Computed values

With DFT (r2SCAN), we obtain for ZnSe in F-43m (in tension along [110], other stresses relaxed) (remark: on a k-mesh that may miss the band edges) a computed E_gap (tensile strain = 0%) of 1.85 eV, a computed E_gap (tensile strain = 1%) of 1.80 eV, a computed E_gap (tensile strain = 2.5%) of 1.74 eV, a computed E_gap (tensile strain = 5%) of 1.63 eV, a computed E_gap (tensile strain = 7.5%) of 1.54 eV and a computed E_gap (tensile strain = 10%) of 1.48 eV.
With HSE06 on r2SCAN geometries, we obtain for BAs in F4̄3m, no. 216 ([111] tensile test at a constant confining pressure of 8 GPa, other stresses relaxed, stress and strain measured from the hydrostatically compressed state) (remark: on a coarse k-mesh that may miss the band edges) a band gap at the r2SCAN maximum stress of 0.55 eV.
Calculations on InAs in F-43m (in uniaxial strain normal to (110), lateral lattice held) with HSE06 on r2SCAN geometries (remark: on a coarse k-mesh that may miss the band edges) yield a band gap at the r2SCAN maximum stress of 0.32 eV.
Calculations on an ordered alloy with Te on 1 of 8 N sites in AlN in P63mc (wurtzite structure, neutral Al8N7Te cell of symmetry P3m1, in tension along [0001], other stresses relaxed) with DFT (r2SCAN) (remark: on a k-mesh that may miss the band edges) yield a computed energy gap E_g at 0% elongation (top of the filled states to bottom of the empty states, vanishing if the solute adds free electrons or holes) of 0.55 eV, a computed energy gap E_g at 1% elongation (top of the filled states to bottom of the empty states, vanishing if the solute adds free electrons or holes) of 0.53 eV, a computed energy gap E_g at 2.5% elongation (top of the filled states to bottom of the empty states, vanishing if the solute adds free electrons or holes) of 0.49 eV, a computed energy gap E_g at 5% elongation (top of the filled states to bottom of the empty states, vanishing if the solute adds free electrons or holes) of 0.41 eV, a computed energy gap E_g at 6.2% elongation (top of the filled states to bottom of the empty states, vanishing if the solute adds free electrons or holes) of 0.36 eV and a computed energy gap E_g at 7.5% elongation (top of the filled states to bottom of the empty states, vanishing if the solute adds free electrons or holes) of 0.30 eV.
With DFT (r2SCAN), we obtain for (2̄01) cleavage of Ga₂O₃ in C2/m, no. 12 (β-Ga2O3 structure, b < c < a, β = 104°, cleaved between atomic layers 1.07 Å apart, both surfaces Ga-terminated) (remark: on a k-mesh that may miss the band edges) a computed band gap at large rigid separation of 0.00 eV.
With DFT (r2SCAN), we obtain for an ordered alloy with Sb substituting for 1 of 8 As atoms in GaAs in F4̄3m, no. 216 (F4̄3m Ga₈As₇Sb cell, zero net charge, [111] tensile loading, transverse and shear stresses relaxed) (remark: on a coarse k-mesh that may miss the band edges) a band gap at the r2SCAN peak stress (highest occupied to lowest unoccupied level, zero if the solute adds carriers) of 0.00 eV.
With HSE06 on r2SCAN geometries, we obtain for an ordered alloy with P on 1 of 16 Ge sites in Ge in Fd-3m (neutral Ge15P cell of symmetry F-43m, in shear on (111) along [11-2], other stresses relaxed) (remark: on a coarse k-mesh that may miss the band edges) a band gap at the r2SCAN peak stress (highest occupied to lowest unoccupied level, zero if the solute adds carriers) of 0.00 eV.
Calculations on cleavage on the (110) plane of AlSb in F-43m (cut between atomic planes 2.18 Å apart, with Al and Sb outermost on both sides) with DFT (r2SCAN) (remark: on a k-mesh that may miss the band edges) yield a computed band-gap energy at an unrelaxed cleavage opening of 1.05 Å of 1.10 eV, a computed band-gap energy at an unrelaxed cleavage opening of 1.4 Å of 0.87 eV, a computed band-gap energy at an unrelaxed cleavage opening of 1.9 Å of 0.64 eV, a computed band-gap energy at an unrelaxed cleavage opening of 2.6 Å of 0.51 eV and a computed band-gap energy at an unrelaxed cleavage opening of 3.6 Å of 0.48 eV.